DFT results

Within RPBE//rev-vdW-DF2, the dissociation of adsorbed NH<sub>3</sub> into adsorbed NH<sub>2</sub> and H on (CH<sub>3</sub>)<sub>3</sub>CN-precovered Mo(110) (1.7 (CH<sub>3</sub>)<sub>3</sub>CN per nm²) (cell cross-section 1.75 nm^2) is found to have an activation barrier relative to the adsorbed reactant of 0.90 eV and an E<sub>a</sub>,rev (from separately adsorbed products) of 1.64 eV.

Within RPBE//rev-vdW-DF2, the reaction Ru(CH2CHCHCH2)(CO)3* → Ru(CH2CHCHCH)(CO)3* + H* on Ru(0001) is found to have an activation barrier relative to the adsorbed reactant of 0.33 eV and an apparent activation energy relative to the gas-phase reactant of -1.28 eV.